Calculated properties

Compound  Symmetry  Functional  Remark  Result
trigonal Nb2MgPbSr2O9  P-3m1  PBE  -  elastic constant C44 70.32 GPa; highest zone-centre vibration of the computed cell 804.9 cm⁻¹; Poisson's ratio (Hill average) 0.267; longitudinal speed of sound in a polycrystal 6.181 km/s; transverse speed of sound in a polycrystal 3.488 km/s; elastic Debye temperature 488.1 K
trigonal NbTaN  P31m  MACE-MPA-0 (machine-learned potential)  -  elastic constant C44 96.48 GPa; Poisson's ratio (Hill average) 0.342; longitudinal speed of sound in a polycrystal 5.937 km/s; transverse speed of sound in a polycrystal 2.912 km/s; elastic Debye temperature 407.2 K
rhombohedral RuBiO3  R3c  SevenNet-0 (machine-learned potential)  doubtful: it relaxed to a cell whose proportions differ from the given one's by over 8%  elastic constant C44 35.06 GPa; Poisson's ratio (Hill average) 0.393; longitudinal speed of sound in a polycrystal 4.075 km/s; transverse speed of sound in a polycrystal 1.709 km/s; elastic Debye temperature 244.3 K
trigonal ZnSrBaAs2  P3m1  PBEsol  -  elastic constant C44 28.45 GPa